DFT results

solid C4H14B2Cl6N2Si2 (SMILES C[Si](C)(Cl)[NH+]1[B-](Cl)(Cl)[NH+]([Si](C)(C)Cl)[B-]1(Cl)Cl), molecular crystal, space group Pbca, 4 formula units per primitive cell
functional: rev-vdW-DF2
⟨B–Cl⟩: 1.835 Å
⟨Si–Cl⟩: 2.099 Å
⟨B–N⟩: 1.598 Å
⟨Si–C⟩: 1.854 Å
⟨Si–N⟩: 1.822 Å
intermolecular d_min(Cl···H): 2.43 Å

α-quartz SiO2, Na–Hf complex (Na_i–Hf_Si), net spin 1 μB at charge 0 and 0 μB at charge -1
functional: DFT-r2SCAN
remark: one charge is never the lowest (negative U); one vibration describes it poorly; from an extrapolated curve; such values missed their lab check
Huang-Rhys parameter for charge state -1, from the relaxed geometry of charge state 0: 81

aqueous oxidation of the Si-H bond of Si-H on the dimer of a nine-atom cage cut from Si(100) and capped with H (a cluster model of silicon) by H2O2 with HCl, 3 further explicit waters, etchant at 1 mol/L, its parts already together, one-step oxidation
functional: ωB97M-V/C-PCM//B3LYP-D4
remark: this method missed its lab check; probably too high, as this functional overestimates saddles with a long O-O bond
activation free energy at 25 °C (largest rise from the reactants or any earlier minimum): 133.6 kJ mol⁻¹
common logarithm of the transition-state theory (TST) rate per bond per second with 1 molar pre-associated etchant at 25 °C: -10.6

the gas-phase dissociation Nb(O)HEt2 → NbHEt2 + O
functional: PBE0-D3(BJ)//ωB97X-D3(BJ)
remark: not checked against measurements
bond dissociation energy at 0 K: 7.52 eV